Crystal & System & Functional & Remark & Result \\
\hline
non-crystalline SiO$_{2}$ with 4.1 surface OH groups per square nanometer & reaction O-H* + MoCl5 → O-MoCl4* + HCl at a full inhibitor layer of butyl(dimethylamino)dimethylsilane (bound by SiMe2(nBu)(NMe2) + H* → SiC6H15* + C2H7N; 2.1 per nm²), less one molecule per cell,, supercell area of 1.45 nm² & optB88-vdW//r2SCAN+rVV10 & not checked against measurements; one patch of a glass that a learned potential made; the slab has a lower form & TS energy relative to separated reactants -0.17 eV; energy barrier with respect to the adsorbed state 0.74 eV; shift of the transition-state energy by the inhibitor, inhibited less uninhibited surface, each at its best site 0.45 eV; reaction energy from the separated reactants to the adsorbed products -0.79 eV; reaction energy including product desorption, relative to the separated reactants -0.38 eV \\
hydroxylated m-ZrO$_{2}$(-111) slab carrying 4.5 bridging OH per nm² & reaction O-H* + HfCl4 → O-HfCl3* + HCl at a full inhibitor layer of bis(dimethylamino)dimethylsilane (bound by SiMe2(NMe2)2 + H* → SiC4H12N* + C2H7N; 2.3 per nm²), less one molecule per cell,, supercell area of 1.33 nm² & ωB97M-V//r2SCAN+rVV10 & not checked against measurements & TS energy relative to separated reactants -2.28 eV; energy barrier with respect to the adsorbed state 1.29 eV; shift of the transition-state energy by the inhibitor, inhibited less uninhibited surface, each at its best site 0.13 eV; reaction energy from the separated reactants to the adsorbed products -2.68 eV; reaction energy including product desorption, relative to the separated reactants -2.36 eV \\
clean (110) facet of W & reaction Hf(NMe2)4 → Hf(NMe2)3* + NMe2* (Hf(NMe2)4 = tetrakis(dimethylamido)hafnium) at a full inhibitor layer of iodoethane (bound by EtI → C2H4* + I* + ½ H2; 2.7 per nm²), less one molecule per cell,, supercell area of 1.48 nm² & r2SCAN+rVV10 & not checked against measurements; from a constrained structure, not a true saddle; the inhibitors move aside, over an unknown barrier; the reference layer relaxed to a lower form & TS energy relative to separated reactants -0.23 eV; energy barrier with respect to the adsorbed state 0.83 eV; shift of the transition-state energy by the inhibitor, inhibited less uninhibited surface, each at its best site 3.36 eV \\
non-crystalline Ta$_{2}$O$_{5}$ with 4.7 surface OH groups per square nanometer & reaction MoOCl4 → MoOCl3* + Cl* (with one of the surface's O pulled off it and onto the Mo), supercell area of 1.27 nm² & HSE06-D3(BJ)//r2SCAN+rVV10 & r2SCAN+rVV10 missed its lab check on barriers; a lower path may exist; one patch of a glass that a learned potential made; the slab has a lower form & TS energy relative to separated reactants -1.53 eV \\
non-crystalline Al$_{2}$O$_{3}$ & reaction Al-O + H2 → Al-H + H-O of one molecule with one Al-O bond, search over bonds of this kind, lowest result & rev-vdW-DF2 on r2SCAN+rVV10 geometries & barely checked against measurements; a learned potential made the glass; probably about 0.2 eV too low, to judge by coupled cluster on molecules; the search is unsure in glasses with a metal; includes a lasting rearrangement of the glass & TS energy (relative to the isolated molecule and bare glass) 0.59 eV \\
clean (0001) facet of Ru & reaction Ru(tmm)(CO)3 → C7H5O3Ru* + H* (by C-H scission; Ru(tmm)(CO)3 = tricarbonyl(trimethylenemethane)ruthenium) at a full inhibitor layer of ethanol (bound by EtOH → C2H5O* + ½ H2; 5.7 per nm²), supercell area of 1.57 nm² & r2SCAN+rVV10 & not checked against measurements; an unconfirmed saddle; the inhibitors move aside, over an unknown barrier & TS energy relative to separated reactants 0.71 eV; energy barrier with respect to the adsorbed state 1.18 eV; shift of the transition-state energy by the inhibitor, inhibited less uninhibited surface, each at its best site 4.34 eV \\
non-crystalline HfO$_{2}$ with 6.7 surface OH groups per square nanometer & reaction O-H* + Hf(NEtMe)4 → O-Hf(NEtMe)3* + HNEtMe (Hf(NEtMe)4 = tetrakis(ethylmethylamido)hafnium) at a full inhibitor layer of butylphosphonic acid (bound by BuPO3H2 + OH* → PC4H10O3* + H2O; 3.3 per nm²), less one molecule per cell,, supercell area of 1.19 nm² & ωB97M-V//r2SCAN+rVV10 & not checked against measurements; one patch of a glass that a learned potential made & TS energy relative to separated reactants -1.28 eV; energy barrier with respect to the adsorbed state 0.15 eV; shift of the transition-state energy by the inhibitor, inhibited less uninhibited surface, each at its best site 0.97 eV; reaction energy from the separated reactants to the adsorbed products -1.52 eV; reaction energy including product desorption, relative to the separated reactants -1.82 eV \\
a-Si$_{3}$N$_{4}$ surface bearing 4.3 NH$_{2}$ groups and 4.3 NH groups per nm² & reaction N-H* + HfI4 → N-HfI3* + HI at a full inhibitor layer of acetylacetone (enol) (bound by Hacac + NH2* → C5H7O2* + NH3; 3.4 per nm²), supercell area of 1.16 nm² & HSE06-D3(BJ)//r2SCAN+rVV10 & not checked against measurements; from a constrained structure, not a true saddle; its edge-sharing tetrahedra may be unusually reactive; one patch of a glass that a learned potential made; other bonds change too; the slab has a lower form & TS energy relative to separated reactants 3.97 eV; energy barrier with respect to the adsorbed state 5.68 eV; shift of the transition-state energy by the inhibitor, inhibited less uninhibited surface, each at its best site 5.78 eV \\
amorphous WO$_{3}$ with 4.1 × 10¹⁴ OH/cm² (model of W native oxide) & reaction O-H* + Hf(NMe2)4 → O-Hf(NMe2)3* + HNMe2 (Hf(NMe2)4 = tetrakis(dimethylamido)hafnium) at a full inhibitor layer of trimethoxy(propyl)silane (bound by Si(nPr)(OMe)3 + H* → SiC5H13O2* + CH4O; 2.0 per nm²), less one molecule per cell,, supercell area of 1.46 nm² & HSE06-D3(BJ)//r2SCAN+rVV10 & not checked against measurements; from a constrained structure, not a true saddle; one patch of a glass that a learned potential made & TS energy relative to separated reactants -0.91 eV; energy barrier with respect to the adsorbed state 0.22 eV; shift of the transition-state energy by the inhibitor, inhibited less uninhibited surface, each at its best site 0.34 eV \\
non-crystalline TiO$_{2}$ with 4.1 surface OH groups per square nanometer & reaction O-H* + HfCl4 → O-HfCl3* + HCl at a full inhibitor layer of butanethiol (bound by BuSH + OH* → C4H9S* + H2O; 2.7 per nm²), supercell area of 1.46 nm² & HSE06-D3(BJ)//r2SCAN+rVV10 & not checked against measurements; an unconfirmed saddle; one patch of a glass that a learned potential made & TS energy relative to separated reactants -1.22 eV; energy barrier with respect to the adsorbed state 1.04 eV; shift of the transition-state energy by the inhibitor, inhibited less uninhibited surface, each at its best site 0.45 eV \\
clean (111) facet of Cu & reaction RuO4 → RuO3* + O* at a full inhibitor layer of 2,2,6,6-tetramethyl-3,5-heptanedione (enol) (bound by Hthd → C11H19O2* + ½ H2; 1.3 per nm²), less one molecule per cell,, supercell area of 1.48 nm² & rev-vdW-DF2//r2SCAN+rVV10 & not checked against measurements; the inhibitors move aside, over an unknown barrier & TS energy relative to separated reactants -2.02 eV; energy barrier with respect to the adsorbed state 0.88 eV; shift of the transition-state energy by the inhibitor, inhibited less uninhibited surface, each at its best site -0.23 eV; reaction energy from the separated reactants to the adsorbed products -2.30 eV \\
organosilicate glass (SiCOH) with one methyl group to each Si (modelled as Si22C22O33H66) & reaction Si-CH3 + H2 → Si-H + CH4 of one molecule with one Si-CH3 bond, at one 1.85 Å bond picked for a low transition state, with the attacked Si bonded to 2 O and 2 C, and the leaving C to 3 H and 1 Si at angles of 111°, 111° and 113° to the bond & rev-vdW-DF2 on r2SCAN+rVV10 geometries & barely checked against measurements; the glass is a bond-switching model; other bonds change too; probably about 0.2 eV too low, to judge by coupled cluster on molecules & TS energy (relative to the isolated molecule and bare glass) 2.81 eV; ΔE‡ relative to the molecule's lowest minimum beside the bond 2.91 eV \\
clean (110) facet of Mo & reaction MoO2Cl2 → MoOCl2* + O* at a full inhibitor layer of butanal (bound by butanal → C4H7O* + ½ H2; 5.9 per nm²), supercell area of 1.54 nm² & optB88-vdW//r2SCAN+rVV10 & not checked against measurements; from a constrained structure, not a true saddle; the top may be a constrained point on the way into the layer & TS energy relative to separated reactants 0.56 eV; shift of the transition-state energy by the inhibitor, inhibited less uninhibited surface, each at its best site 5.19 eV \\
clean TiN(100) & reaction Ru(PhEt)(Et-chd) → Ru(PhEt)* + Et-chd* (Ru(PhEt)(Et-chd) = (1-ethyl-1,4-cyclohexadiene)(ethylbenzene)ruthenium), supercell area of 1.16 nm² & r2SCAN+rVV10 & this method missed its lab check on barriers; a lower path may exist; crowded by its periodic images; other bonds change too; the saddle may be that of another motion & TS energy relative to separated reactants 0.11 eV \\
organosilicate glass (SiCOH) with CH2 as a quarter of its bridges (modelled as Si32C16O48H32) & reaction Si-O + HF → Si-F + H-O of one molecule with one Si-O bond, at one 1.62 Å bond picked for a low product, with the attacked Si bonded to 4 O, and the leaving O to 2 Si at an angle of 162° to the bond & PBE0-D3(BJ) on r2SCAN+rVV10 geometries & barely checked against measurements; the glass is a bond-switching model; probably about 0.2 eV too low, to judge by coupled cluster on molecules & TS energy (relative to the isolated molecule and bare glass) 0.80 eV; ΔE‡ relative to the molecule's lowest minimum beside the bond 1.06 eV \\
a-SiBCN (8 at.% H, Si$_{28}$B$_{24}$N$_{54}$C$_{8}$H$_{10}$ supercell) & reaction B-C + H2 → B-H + H-C of one molecule with one B-C bond, for one typical 1.61 Å bond joining the target B (neighbors: 2 N, 1 C) to the leaving C (neighbors: 1 B, 3 Si, angles to this bond 102°, 110° and 132°) & r2SCAN on r2SCAN+rVV10 geometries & barely checked against measurements; the glass is a bond-switching model; other bonds change too; this glass's gap and easiest reactions may be those of defects; probably about 0.2 eV too low, to judge by coupled cluster on molecules & TS energy (relative to the isolated molecule and bare glass) 2.19 eV; ΔE‡ relative to the molecule's lowest minimum beside the bond 2.25 eV \\